Formula	Case	Method	Remark	Result
S solute at the Σ13 (31$\bar{4}$0)/[0001] symmetrical tilt grain boundary of hcp Ru	one solute atom per 0.83 nm²	DFT (PBEsol)	the same calculation in r2SCAN missed its lab check	segregation energy from a substitutional site in bulk Ru (negative if bound) (most stable site) -2.47 eV
Ag at the coincidence boundary between Ru (0001) and 3C-SiC (111) terminated by Si	substituting on the most compressed Ru site, one solute atom per 0.76 nm², matched at 4:3 surface cells, rotated by 30°, SiC strained by 1.4% and 1.4%	DFT (r2SCAN)	not checked against measurements; an idealized interface, with no sites tried inside the SiC	segregation energy from a substitutional site in bulk Ru (negative if bound) 0.16 eV